Computed values

WMo3S6Se2 (P3m1), (0001) biaxial strain, ε∥ = +3%, ε⊥ = 0; PBE+D3(BJ); energy relative to the unstrained structure: 24.94 meV per atom; avg. in-plane stress (+ = tension): 7.248 GPa
GaAl2N3 (Cmc2_1), -0.8% (001) biaxial strain; DFT-PBEsol; energy relative to the unstrained structure: 1.953 meV per atom; avg. in-plane stress (+ = tension): -3.672 GPa
ordered Si0.25Ge0.75 (P3m1), (0001) biaxial strain, ε∥ = +3%, ε⊥ = 0; GFN1-xTB (tight binding); energy relative to the unstrained structure: 20.98 meV per atom; avg. in-plane stress (+ = tension): 4.273 GPa
ordered Sb2S1.5Te1.5 (C2/m), [001] axis strained uniaxially by -1.2%; DFT (LDA); energy relative to the unstrained structure: 0.716 meV per atom; uniaxial stress (+ tensile, − compressive): -0.682 GPa
ordered AlP0.25As0.75 (Pmm2), +1% (001) biaxial strain; DFT-PBEsol; energy relative to the unstrained structure: 1.479 meV per atom; avg. in-plane stress (+ = tension): 1.081 GPa
RuCuAl4 (P2_1/m), [001] axis strained uniaxially by +1.5%; PET-MAD-S 1.6 (machine-learned potential); energy relative to the unstrained structure: 1.514 meV per atom; uniaxial stress (+ tensile, − compressive): 2.122 GPa
KCo2In9 (P6/mmm), (10-10) biaxial strain, ε∥ = +3%, ε⊥ = 0; MACE-MPA-0 (machine-learned potential); energy relative to the unstrained structure: 11.78 meV per atom; avg. in-plane stress (+ = tension): 2.364 GPa
ordered Ge0.25Si0.75O2 (Pmmm), [001] axis strained uniaxially by -1%; rigid-ion Morse (force field); energy relative to the unstrained structure: 1.215 meV per atom; uniaxial stress (+ tensile, − compressive): -4.580 GPa
Hf2ZrTiSi4 (Pm), +1.5% biaxial strain in the (100) plane, other dimensions held; PET-OMAD-S (machine-learned potential); energy relative to the unstrained structure: 7.649 meV per atom; avg. in-plane stress (+ = tension): 4.812 GPa
Co6ZnGeC2 (P4/mmm), +1.6% (001) biaxial strain; DFT (LDA); energy relative to the unstrained structure: 8.181 meV per atom; avg. in-plane stress (+ = tension): 8.217 GPa
MgAg2SiS4 (I-4), +3% (001) biaxial strain; DFT-PBEsol; energy relative to the unstrained structure: 6.275 meV per atom; avg. in-plane stress (+ = tension): 1.547 GPa
gamma-silicon nitride (Fd-3m), +1.6% (001) biaxial strain; GFN1-xTB (tight binding); energy relative to the unstrained structure: 7.159 meV per atom; avg. in-plane stress (+ = tension): 7.734 GPa
TiCoCu2 (P4mm), +0.5% (001) biaxial strain; MACE-MPA-0 (machine-learned potential); energy relative to the unstrained structure: 0.407 meV per atom; avg. in-plane stress (+ = tension): 1.032 GPa
TaVO5 (C2/m), -1% (001) biaxial strain; DFT-PBE; energy relative to the unstrained structure: 1.797 meV per atom; avg. in-plane stress (+ = tension): -1.613 GPa
4H-zinc sulfide, +1.6% (0001) biaxial strain; AM05; energy relative to the unstrained structure: 4.395 meV per atom; avg. in-plane stress (+ = tension): 2.381 GPa
Sr2ZrTiO6 (I4/m), (110) biaxial strain, ε∥ = +3%, ε⊥ = 0; rigid-ion Morse (force field); energy relative to the unstrained structure: 25.73 meV per atom; avg. in-plane stress (+ = tension): 9.556 GPa